DFT results

At the LAK on r²SCAN geometries level, an O atom (bonded to 1 In, 2 Ga and 1 Zn at 1.88 to 2.16 Å) in amorphous InGaZnO4 of low density (5.53 g/cm³) (defect-free, quenched sample 3) (remark: such values missed their lab check; a learned potential made the glass) shows a C_Q(¹⁷O) of 2.05 MHz.